Simulation summary

| Compound | Symmetry | System | Theory | Remark | Result |
|---|---|---|---|---|---|
| amorphous In-Ga-Zn oxide (In:Ga:Zn = 5:1:3) | - | O atom (bonded to 2 In and 2 Zn at 1.86 to 2.28 Å), defect-free, quenched sample 1 | LAK on r2SCAN geometries | such values missed their lab check; a learned potential made the glass | C_Q(¹⁷O) 3.09 MHz |
| the gas-phase dissociation AlCl2(AsH3) → AlCl2 + AsH3 | - | - | PBE0-D3(BJ)//ωB97X-D3(BJ) | not checked against measurements | D_0 0.49 eV |
| diffusion of the Al self-interstitial along the coincidence interface of Al3Sc(111) with N-terminated TiN(111) | - | matched at 1:4 surface cells, rotated by 0°, TiN strained by -3.4% and -3.4% | RPBE | the same calculation in r2SCAN missed its lab check; an idealized interface | E_seg relative to the same defect in bulk Al₃Sc (negative = bound) -0.56 eV |
| amorphous In-Ga-Zn-O (In:Ga:Zn = 3:1:2) | - | O atom (bonded to 3 In and 1 Zn at 2.01 to 2.19 Å), defect-free, quenched sample 5 | r²SCAN | such values missed their lab check; a learned potential made the glass; the sign means little, as η is near 1 | C_Q(¹⁷O) 2.27 MHz; asymmetry parameter of the nuclear quadrupole interaction 0.95 |
| elementary step RhCl(CO)₂* → RhCl(CO)* + CO* on Si-terminated RhSi(011) in the MnP structure (b < a < c setting) | - | - | optB88-vdW//rev-vdW-DF2 | the same calculation in rev-vdW-DF2 missed its lab check; it probably has a faster way to split; DFT didn't follow the whole path | forward activation barrier from the adsorbed reactant 0.41 eV; TS energy vs. gas-phase reactant -3.05 eV |
| bare TiN(100) slab | - | bis(ethylcyclopentadienyl)ruthenium adsorbed on a full inhibitor layer of trimethoxy(phenyl)silane (bound by SiPh(OMe)3 → SiC8H11O2* + CH3O*; 1.1 per nm²), less one molecule per cell,, 1.78 nm² cell | r2SCAN+rVV10 | not checked against measurements | adsorption energy of the intact molecule, negative when bound -1.27 eV |
| Rh | Fm-3m, No. 225 | bound vacancy–oxygen pair, O next to 3 Rh, including the vacancy's formation, O taken from O2 gas | RPBE on rescaled r2SCAN geometries | not checked against measurements | dissolution energy neglecting zero-point vibrations 1.63 eV; energy of dissolution (r2SCAN ZPVE included) 1.66 eV |
| α-cristobalite SiO2(101) with 4.9 Si-H per nm² | - | recoil ejection of O from the surface, kick along the outward normal to the O atom, which has 2 O-Si bonds to the surface and lies 1.34 Å below the highest atom, 1.63 nm² cell at 0 K | PBEsol on r2SCAN geometries | not checked against measurements | single-point removal energy of neutral O with no geometry optimization 9.70 eV |
| wurtzite-phase GaN | - | (0001) film at -2% biaxial strain, single domain | GGA-PBEsol | not checked against measurements | stress-form piezoelectric constant (e33) 0.55 C m⁻²; stress-form piezoelectric constant (e31) -0.63 C m⁻²; stress-form piezoelectric constant (e15) -0.40 C m⁻²; e31,f -0.76 C m⁻² |
| Ti-substituted Pca2₁ HfO₂, 6.25% of cation sites | - | clamped to the polar phase's (001) plane at -1% biaxial strain, in its own lowest orientation, one quasi-random Hf30Ti2O64 cell | r²SCAN | not checked against measurements | shortest edge length of the pseudo-cubic unit cell 4.961 Å; second-longest pseudocubic lattice parameter 5.075 Å; long-axis lattice parameter of the pseudocubic cell 5.190 Å |
| a-In-Zn-O (cation ratio In:Zn = 1:1) | - | Zn atom (bonded to 4 O at 1.98 to 2.00 Å), defect-free, quenched sample 2 | r2SCAN with semicore states | such values missed their lab check; a learned potential made the glass | electric quadrupole interaction constant C_Q(⁶⁷Zn) -9.2 MHz |
| clean InP(001)-2×4 with mixed dimers | - | neutral Al atom on In's site, 2.77 nm² cell | r2SCAN+rVV10 | this method missed its lab check | ΔE_seg(L6→L1, the top layer), negative for favourable segregation 0.98 eV; segregation energy from the sixth atomic layer to the second atomic layer (a fourfold site next to one cation) (negative if favourable) 0.32 eV; segregation energy from the sixth atomic layer to the second atomic layer (a fourfold site next to two cations) (negative if favourable) 0.70 eV; segregation energy from the sixth atomic layer to the second atomic layer (a threefold site next to one cation) (negative if favourable) 0.72 eV; ΔE_seg (L6 → L4), <0 favourable -0.05 eV |
| Mg(Hf) substitutional point defect at the 180° domain wall with (010) wall plane in FE orthorhombic Pca2_1 Hf₀.₅Zr₀.₅O₂ | - | with the tetragonal pattern reversed and the polar layers in register, which is locally Pbca, cations ordered in planes that alternate along c, charge -2, defect at (0, 0, 0) of the non-polar parent's cell, one defect per 53 Å² of wall, wall moving with oxygen crossing the cation plane | PBEsol on r2SCAN+rVV10 geometries | not checked against measurements; uncorrected for its images' field, which can attract the wall | easier-direction activation barrier for a domain-wall step across the defect 0.847 eV; activation energy for the domain wall to step through the defect (harder direction) 0.898 eV; overall activation energy for the domain wall to cross the defect, easier direction 0.866 eV; overall DW propagation barrier across the defect site (harder direction) 0.898 eV |
| rutile TiO₂ supercell (8 formula units) with 1 Si substituting for Ti | - | (101) film clamped to the lattice of RuO2, space group P-1, the ideal rutile cell's axes, single domain at 0 K and fixed strain | LDA | the same calculation in r2SCAN+rVV10 missed its lab check; undoped rutile TiO2 comes out much too soft | lowest principal static dielectric constant 73.9; intermediate principal value of the static permittivity tensor 87.7; largest principal static dielectric constant 119 |
| AlCl₂F(ads) → AlClF(ads) + Cl(ads) on IrAl(110) with mixed Al/Ir termination | - | - | harmonic transition-state theory on r2SCAN+rVV10//rev-vdW-DF2 | the same calculation in rev-vdW-DF2 missed its lab check on barriers | log10 k_fwd (s⁻¹) at 200 °C 9.0; log10 k_fwd (s⁻¹) at 300 °C 9.6; log10 k_fwd (s⁻¹) at 400 °C 10.1; log10 of the backward rate constant in site⁻¹ s⁻¹ at 300 °C and unit coverages 9.6; log10 of the reaction probability per gas-surface collision at 300 °C 0.0 |
| structural model 2 of the Si(111)/SiO₂ interface | - | Si dangling bond (backed by three Si, a centre of the Pb family) near the interface, 1.6 Å into the Si from interface 1 | HSE | one site in one model; this method failed its lab check | unrelaxed charge transition level (0 → -1, initial-state geometry) with respect to the valence band top of Si 1.31 eV; reorganisation energy released in charge state -1 after vertical charge transition from 0 0.38 eV; unrelaxed charge transition level (-1 → 0, initial-state geometry) with respect to the valence band top of Si 0.43 eV; reorganisation energy released in charge state 0 after vertical charge transition from -1 0.50 eV; configuration coordinate displacement ΔQ for the 0/-1 transition 3.1 amu^½ Å |
| elementary step Mo(HN(CH₃)₂)(NH)* → Mo(NH)* + HN(CH₃)₂* over β-Mo₂N(001) with mixed Mo/N termination | - | - | harmonic transition-state theory on rev-vdW-DF2 | this method missed its lab check on barriers | log10 k_fwd (s⁻¹) at 200 °C 0.7; log10 k_fwd (s⁻¹) at 300 °C 2.9; log10 k_fwd (s⁻¹) at 400 °C 4.4 |
| splitting of a free TeHF molecule into neutral TeF and H fragments | - | - | ωB97M-V//ωB97X-D3(BJ) | not checked against measurements | D_0 2.59 eV |
| amorphous In-Ga-Zn-O (In:Ga:Zn = 3:1:1) | - | O atom (bonded to 3 In and 1 Zn; 3.85 Å from the defect) at interstitial H (charge -1; as a hydroxyl; nearest metals In at 2.6 Å, In at 2.6 Å, In at 3.2 Å, Ga at 3.3 Å and Zn at 3.7 Å) | HSE06 on r2SCAN geometries | such values missed their lab check; a learned potential made the glass; metals trap two of the electrons, and in HSE06 such forms are almost never as stable as charge +1 | C_Q(¹⁷O) 2.78 MHz |
| zinc-blende Ge₀.₅Si₀.₅ | F-43m, No. 216 | Mn(Si), ordered model, neutral, 3 unpaired electrons, 1e20 defects/cm³ | r2SCAN + T-matrix and Boltzmann transport | this method missed its lab check; leaves out scattering by the defect's spin or reorientation; rough, as its electronic state depends on the k-points; the real, disordered material conducts heat much less well; sensitive to a small gap between the defect's levels | κ_L at 200 K 37.3 W m-1 K-1; κ_L at 400 K 24.4 W m-1 K-1; κ_L at 600 K 19.3 W m-1 K-1 |
| bare Cu(111) slab | - | surface Cu atom (bonded to 9 Cu, and to Cl of the adsorbate; 0.2 Å above the adsorbate-free surface's top heavy atom; one of 2 alike) beside intact adsorbed ZnCl2, coverage 1.14 per nm² | r2SCAN ΔSCF on r2SCAN+rVV10 geometries | its lab check passed, but had no case like this; at best metastable, as a reacted form is lower | Fermi-referenced Cu 2p3/2 XPS binding energy calibrated to a single measured peak 932.48 eV; XPS chemical shift of Cu 2p3/2 from the substrate component -0.33 eV; initial-state component of the Cu 2p3/2 binding energy shift with respect to the substrate line -0.38 eV; final-state component of the Cu 2p3/2 CLS (referenced to the substrate line) 0.05 eV |
| gas-phase dissociation Ru(CO)3(py)⁺ → Ru(CO)2(py)⁺ + CO | - | py: pyridine | ωB97M-V//ωB97X-D3(BJ) | not checked against measurements; far from the other functionals | energy of dissociation at 0 K 1.44 eV |
| HfO₂ | P2₁/c, No. 14 | baddeleyite structure, axes a < b < c, β = 100°, in uniaxial strain normal to (100), lateral lattice held | r²SCAN | - | stored elastic energy at 1.2% elongation 1.9 meV/atom; stored elastic energy at 3% elongation 11.8 meV/atom; stored elastic energy at 6% elongation 46.8 meV/atom; stored elastic energy at 9% elongation 102.5 meV/atom |
| the reaction SiH3N(C(CH3)(NCH3))(CH3)* → Me-amd* + SiH3* on Sc/Si-terminated ScSi(010) (axes c < a < b) | - | Me-amd: N,N'-dimethylacetamidinate | optB88-vdW//rev-vdW-DF2 | the same calculation in rev-vdW-DF2 missed its lab check; it probably has a faster way to split | forward activation barrier from the adsorbed reactant 0.18 eV; TS energy vs. gas-phase reactant -2.28 eV |
| Heusler Pd₂HfAl | Fm-3m, No. 225 | - | HSE | not checked against measurements; the lattice has imaginary phonons at 295 K in one or more functionals | ballistic conductance per unit area across the (001) plane 0.570 ×10¹⁵ S/m²; ballistic conductance per unit area across the (110) plane 0.645 ×10¹⁵ S/m²; ballistic conductance per unit area across the (111) plane 0.692 ×10¹⁵ S/m²; orientation-averaged ballistic conductance per unit area 0.644 ×10¹⁵ S/m² |
| bare Ru(0001) slab | - | surface Ru atom (bonded to H and 9 Ru; level with the adsorbate-free surface's top heavy atom; one of 2 alike) beside reacted MeSH (split into CH3S (on Ru) and H (on Ru)), coverage 0.99 per nm² | r2SCAN on r2SCAN+rVV10 geometries | other products may be lower | initial-state Bader charge of Ru (no core hole) 0.01 e; final-state partial charge on Ru from Bader analysis, including the charge of the core hole -0.27 e |
| non-crystalline Si₃N₄ with 4.3 surface NH₂ and 4.3 surface NH per square nanometer | - | reaction N-H* + AlHMe2 → N-AlHMe* + CH4 (AlHMe2 = hydridodimethylaluminium), 1.16 nm² cell | optB88-vdW//r2SCAN+rVV10 | r2SCAN+rVV10 missed its lab check on barriers; a higher saddle may lie on the way; its edge-sharing tetrahedra may be unusually reactive; one patch of a glass that a learned potential made; the slab has a lower form | surface reaction barrier starting from the adsorbed state 1.21 eV; E_TS relative to the separated reactants -0.63 eV |
| transition state of the gas-phase abstraction Ir(EtCp)(chd) + H → Ir(cyclo[C(CH2CH2)CHCHCHCH])(chd) + H2 | - | doublet path; chd: 1,3-cyclohexadiene | ωB97X-D3(BJ) | - | d(C–H) of the breaking bond 1.39 Å; Mayer bond order (MBO) of the C–H bond being broken 0.44; forming H–H bond length 0.93 Å; MBO(H–H) for the bond being formed 0.55 |
| polar orthorhombic (Pca21) Hf0.5Zr0.5O2 with La on 6.25% of the cation sites and Ta on 6.25% of the cation sites | - | stress-free, one quasi-random Hf14Zr14La2Ta2O64 cell, single domain, axis 1 the long one and 3 along the polarization as counted from fluorite | r²SCAN | not checked against measurements | C11 325 GPa; C22 384 GPa; C33 370 GPa; C23 129 GPa; C13 99 GPa; C12 129 GPa |
| electron-impact ion-pair formation from gas-phase AgCl(N₂) giving Ag(N₂)⁺ and Cl⁻ | - | - | r2SCAN-D4//ωB97X-D3(BJ) | not checked against measurements | thermochemical threshold at 0 K 7.38 eV |
| ordered Hf₀.₅Zr₀.₅O₂ | Pc, No. 7 | Si(Hf), polar orthorhombic phase, Hf and Zr in alternate (001) planes, charge +1, spin 1/2, about C1 symmetry, nucleus: O with 1 Si at 1.62 Å, 1 Zr at 2.33 Å and 1 Hf at 2.35 Å, 2.95 Å from the atom with the most spin | HSE | - | oxygen-17 hyperfine interaction tensor eigenvalue closest to zero -0.72 MHz; ¹⁷O principal hyperfine coupling constant (middle by magnitude) -0.76 MHz; ¹⁷O HFC principal value A_ii (greatest in magnitude) -8.09 MHz; core contribution to the ¹⁷O Fermi contact term 1.80 MHz |
| the gas-phase dissociative electron attachment e⁻ + HfH2F → HfH2⁻ + F | - | - | B2GP-PLYP-D3(BJ)//ωB97X-D3(BJ) | not checked against measurements; a structure keeps a stray imaginary mode; spin-contaminated | thermochemical threshold at 0 K 6.64 eV |